With DFT-PBEsol, we obtain for tetragonal ZrMn₂V (space group #123) a DOS within ~0.4 eV of EF of 0.883 states/eV per atom, a spin polarization near the Fermi level of -23.61 % and a largest atomic spin magnetic moment of 0.509 μB.

With PET-OMat-S (machine-learned potential), we obtain for the (11-20) surface plane of trigonal ordered LiBa₀.₅Sr₀.₅Bi (space group #164) (9.9 Å thick) a surface energy of 0.46 J/m^2.